First-principles data

4H-silicon carbide [P6_3mc, No. 186], substitutional W impurity at the C site, 4H phase, 1×10²⁰ cm⁻³ of off-center W_C(h) in the +2 charge state, akin to a vacancy-interstitial complex, without electron-phonon scattering
functional: r2SCAN + T-matrix and Boltzmann transport
remark: this method missed its lab check on dopants that give free carriers; the defect's scattering is probably a little low
average rate of phonon scattering by defects at 2 THz from bond-stiffness changes alone: 0.91 ns⁻¹
average rate of phonon scattering by defects at 3 THz from bond-stiffness changes alone: 6.5 ns⁻¹
average rate of phonon scattering by defects at 4 THz from bond-stiffness changes alone: 60 ns⁻¹
average rate of phonon scattering by defects at 6 THz from bond-stiffness changes alone: 95 ns⁻¹
average rate of phonon scattering by defects at 8 THz from bond-stiffness changes alone: 200 ns⁻¹
average rate of phonon scattering by defects at 12 THz from bond-stiffness changes alone: 200 ns⁻¹

indium gallium zinc oxide [R3m, No. 160], substitutional P impurity at the In site, ordered model, q = +2, n_def = 1×10²⁰ cm⁻³, without phonon-carrier scattering
functional: PBEsol (partly with r2SCAN force constants) + T-matrix and Boltzmann transport
remark: the same calculation in r2SCAN missed its lab check on dopants that give free carriers; the defect's scattering is probably a little low; the real, disordered material conducts heat much less well
average rate of phonon scattering by defects at 0.5 THz from bond-stiffness changes alone: 0.034 ns⁻¹
average rate of phonon scattering by defects at 1 THz from bond-stiffness changes alone: 0.56 ns⁻¹
average rate of phonon scattering by defects at 1.5 THz from bond-stiffness changes alone: 3.0 ns⁻¹
average rate of phonon scattering by defects at 2 THz from bond-stiffness changes alone: 15 ns⁻¹